Crystal; Case; Theory; Remark; Result
inward diffusion of N at the Si-terminated MnP-type RhSi(011) surface; axes b < a < c, 1.3 N atoms/nm², from its most stable site on the surface to that up to 2.15 Å deep; BEEF-vdW + harmonic transition-state theory on rescaled rev-vdW-DF2 geometries and vibrations; not checked against measurements; "log10 of the rate constant in s⁻¹ (200 °C) -4.2; log10 of the rate constant in s⁻¹ (300 °C) -1.3; log10 of the rate constant in s⁻¹ (400 °C) 0.8"
gas-phase EI fragmentation pathway N₂O + e⁻ → N₂ + O⁺ + 2e⁻; parent molecule: nitrous oxide; ωB97M-V//ωB97X-D3(BJ); -; thermochemical threshold energy at 0 K 15.42 eV
amorphous In-Zn-O with In:Zn = 1:3; "In atom (bonded to 5 O; 3.67 Å from the defect) at an O vacancy (charge +2; the missing O was bonded to 1 In and 3 Zn; nearest metals Zn at 2.0 Å, Zn at 2.3 Å, In at 2.6 Å, Zn at 2.7 Å and Zn at 3.3 Å)"; r²SCAN; "such values missed their lab check, which had only other elements; a learned potential made the glass"; "quadrupole coupling C_Q of ¹¹⁵In 217 MHz; field-gradient asymmetry η 0.60"
gas-phase DEA channel CF₃CF=CH₂ + e⁻ → CF₃CFCH⁻ + H; parent molecule: 2,3,3,3-tetrafluoropropene; B2GP-PLYP-D3(BJ)//ωB97X-D3(BJ); not checked against measurements; thermochemical threshold energy at 0 K 2.63 eV